Calculated properties

At the HISS level, neutral antisite magnesium on the lanthanum sublattice (Mg_{La}) in Ca3LaMg8 (space group R3m, no. 160) (48-atom cell) shows a density of states within about 0.4 eV of the Fermi level of 0.552 states/eV per atom.
According to DFT-PBEsol, Na substituting for Pb (site 2 of 2) in Pb4Sn3Se7 (space group C2/m) (1 in 12) has a computed gap between filled and empty levels of 0.000 eV.
In experiments on undoped BeSe (F-43m), the band gap is 4.0 eV. At the DFT (r2SCAN) level, iron replacing beryllium (Fe_{Be}) in zincblende BeSe (1 in 27) shows a computed widest gap near the Fermi level of 1.040 eV.
At the r²SCAN+D3(BJ) level, iridium replacing tungsten (Ir_{W}) in 2H-Se2W (space group P63/mmc, no. 194) (1 in 8) shows a lattice constant a of 3.301 Å, a lattice constant c of 13.05 Å, a mean distance from the doped site to its 6 nearest neighbours of 2.565 Å and a change in volume per atom of 0.543 %.
At the mBEEF level, Cs2TcFCl5 (space group I4mm) (remark: doubtful: the average over energy may be far from the value at the Fermi level itself, and can even change the other way) shows a density of states within about 0.4 eV of the Fermi level of 0.895 states/eV per atom.
According to DFT-PBEsol, the (010) facet of CrRu2 (space group Pnma, no. 62) (6.0 Å film) has a density of states within about 0.2 eV of the Fermi level of 1.259 states/eV per atom, a spin polarisation near the Fermi level of 2.89 % and a largest spin moment on one atom of 1.677 μB.
At the hybrid DFT (HSE06) level, the (11-20) facet of Hg2STe2Zn (space group P3m1, no. 156) (4.4 Å film) shows an ionization potential of 5.84 eV.
According to HSEsol, Hf3S6Se2Zr (space group Pm, no. 6) has a computed widest gap near the Fermi level of 1.406 eV and a computed gap between filled and empty levels of 1.406 eV.
According to DFT-PBEsol, germanium replacing arsenic (Ge_{As}) in rocksalt AsIn (space group Fm-3m, no. 225) (1 in 16) has a substitution energy of 0.52 eV.
At the PET-OMat-S+D3(BJ) (machine-learned potential) level, rhodium replacing magnesium (Rh_{Mg}) in Mg2O4Si (space group Fd-3m, no. 227) (1 in 8) shows a substitution energy of 5.88 eV.
At the PBEsol+SOC level, a neutral interstitial hydrogen atom (H_{i}) in F6LaNaSr (space group P3, no. 143) (27-atom cell) (remark: doubtful: differences from other cells or methods may come from unequal k-meshes, smearings or other settings) shows a largest spin moment on one atom of 0.368 μB.
At the r²SCAN+D3(BJ) level, PtS4Sn (space group P2/m, no. 10) shows a hole mass (harmonic mean over directions) of 0.863 m_e and an energy of mixing from SnS2 and PtS2 in the P-3m1 structure of -15.05 meV/atom.
At the mBEEF level, Cl3Li2Tl (space group Immm, no. 71) shows a hole mass (harmonic mean over directions) of 0.931 m_e.
At the HISS level, a neutral vacant palladium site (Va_{Pd}) in La2PdSi3 (space group Fmmm, no. 69) (24-atom cell) shows a density of states within about 0.4 eV of the Fermi level of 0.386 states/eV per atom.
According to DFT (r2SCAN), the (100) facet of BaPt2Zn2 (space group I4/mmm, no. 139) (8.6 Å film) has a mean distance to the nearest neighbour of 2.678 Å, a distance between the film's outermost nuclei of 6.478 Å and a shortest distance between two atoms of 2.502 Å.
At the DFT-PBEsol level, the (001) surface of Co2SnGe (space group P21/c) (8.1 Å film) shows a mean distance to the nearest neighbour of 2.367 Å, a distance between the film's outermost nuclei of 7.835 Å and a shortest distance between two atoms of 2.290 Å.
At the DFT (LDA) level, Cs2K2HgSb2 (space group R-3m) (remark: doubtful: it includes the strain energy of another functional's geometry) shows a formation energy of -0.48 eV/atom.
According to DFT (r2SCAN), B4P3Sb (space group I-42m, no. 121) has a hole mass (harmonic mean over directions) of 0.264 m_e.
At the DFT (r2SCAN) level, CaGeO6Se (space group P312, no. 149) shows a computed smallest direct gap of 3.808 eV.
At the vdW-DF2 level, the (110) surface of Ba2As (space group Fm-3m) (13.6 Å film) shows a work function of 1.17 eV.
According to DFT (LDA), AlNb2O8Y (space group C2, no. 5) (remark: doubtful: it includes the strain energy of another functional's geometry) has an energy of mixing from YNbO4 and AlNbO4 in the C2/c structure of 69.78 meV/atom.
According to DFT (r2SCAN), lead replacing indium (Pb_{In}) (site 2 of 4) in AuInSn (space group Cm, no. 8) (1 in 12) has a substitution energy of 0.47 eV.
According to DFT (r2SCAN), gold replacing tin (Au_{Sn}) (next to 3 S and 3 Se) in Pb3S4Se2Sn3 (space group P-1, no. 2) (1 in 9) (remark: doubtful: the cells may differ in a second way, such as a distortion that only some of them made, so their differences needn't come from the stated change) has a substitution energy of 0.97 eV.
According to BLYP, BaGePd2 (space group P63/mmc, no. 194) (remark: doubtful: it includes the strain energy of another functional's geometry) has a formation energy of -0.64 eV/atom.